First-principles data

We ran vdW-DF2 on atomic H adsorbed on clean Mo(110) (adsorbate loading of 0.89 per nm²) and found that its shortest H(adsorbate)-Mo(surface) bond length is 1.95 Å.